compound; system; method; remark; segregation energy from the fifth atomic layer to the top atomic layer (a threefold site) (negative if favourable) [eV]; fifth-to-third atomic layer segregation energy ΔE_seg (negative when energetically favored) [eV]
H-covered (0001) surface of GaN; neutral Mg atom on Ga's site, H on three top atoms in four, 1.05 nm² cell; HSE06-D3(BJ)//r2SCAN+rVV10; "r2SCAN+rVV10 missed its lab check; the polar slab has an unscreened field"; -0.29; 0.07